At the rev-vdW-DF2 level, Mo((CH3)3CN)2(N(CH3)2)2 adsorbed on Mo(321) precovered with 7.8 H per nm² (A = 1.67 nm²) (remark: this method missed its lab check on clean surfaces) shows a ΔE_ads (negative for stable adsorption) of -4.12 eV.

According to optB88-vdW//rev-vdW-DF2, H2O adsorbed on Ir(111) precovered with 7.8 CO per nm² (1.03 nm² cell) (remark: the same calculation in rev-vdW-DF2 missed its lab check on clean surfaces) has a ΔE_ads (negative for stable adsorption) of -0.33 eV.

According to rev-vdW-DF2, Al(C2H5)3 adsorbed on Al-terminated RuAl(100) precovered with 3.1 (Cp) per nm² (1.61 nm² cell) (remark: this method missed its lab check on clean surfaces) has a ΔE_ads (negative for stable adsorption) of -0.86 eV.

According to r2SCAN+rVV10//rev-vdW-DF2, CH3CH2I adsorbed on Ru(0001) precovered with 11.8 F per nm² (1.02 nm² cell) (remark: the same calculation in rev-vdW-DF2 missed its lab check on clean surfaces) has a ΔE_ads (negative for stable adsorption) of -1.43 eV and an adsorption energy penalty vs. the clean surface (positive = weaker binding) of 0.21 eV.

According to r2SCAN+rVV10//rev-vdW-DF2, CH3 adsorbed on Rh(111) with an O precoverage of 11.9 nm⁻² (A = 1.01 nm²) (remark: the same calculation in rev-vdW-DF2 missed its lab check on clean surfaces; the slab's lower magnetic state isn't used) has a ΔE_ads (negative for stable adsorption) of -1.85 eV and an adsorption energy penalty vs. the clean surface (positive = weaker binding) of 0.28 eV.

According to r2SCAN+rVV10//rev-vdW-DF2, Ti(CH3)Cl3 on Si-terminated C54 TiSi2(111) with a preadsorbed chlorine density of 10.3 × 10¹⁴ atoms/cm² (A = 1.36 nm²) (remark: the same calculation in rev-vdW-DF2 missed its lab check on clean surfaces; the surface itself rearranges; the layer rearranges into a lower form than its reference; it may split as it lands; the layer has a lower arrangement that the search missed; may include a further rebuilding of the surface) has a ΔE_ads (negative for stable adsorption) of -0.44 eV.

According to rev-vdW-DF2//r2SCAN+rVV10, SiH3(NMe2) adsorbed on AlN(10-10), with one OH on each top Al and one H on each top N (coverage 1.08 per nm², intact) (remark: not checked against measurements; the surface is metastable, as it has a lower form) has a binding energy to the surface (negative if bound) of -0.50 eV.

According to RPBE//rev-vdW-DF2, Si3H8* on Ni/Si-terminated NiSi(111) bearing 1.9 pre-adsorbed 1-dimethylamino-2-propoxide (dmap) ligands per nm² (1.54 nm² cell, dmap: 1-dimethylamino-2-propoxide) (remark: the same calculation in rev-vdW-DF2 missed its lab check on clean surfaces; an adsorbed state may be short-lived; it may split as it lands; the layer has a lower arrangement that the search missed) has a ΔE_ads (negative for stable adsorption) of 0.15 eV.